Calculated properties

Calculations on SnS (P-6m2, no. 187) with vdW-DF-cx yield a bulk modulus B_0 of 52 GPa. Measurements on SnS (alpha) find a bulk modulus of 36.6 GPa.
With HSE06, we obtain for BaSr2FeO5 (Immm, no. 71) (antiferromagnetic order between adjacent (001) planes) a largest atomic spin magnetic moment of 2.571 Bohr magnetons.
Calculations on YPt4Ag (F-43m, no. 216) with PET-OMat-S (machine-learned potential) yield an atomic volume of 18.1 Å³ per atom.
With r²SCAN, we obtain for MnMo7 (P4/mmm, no. 123) (+1.6% biaxial (100) strain at constant perpendicular cell length) a net magnetization of 0.27 μ_B/atom.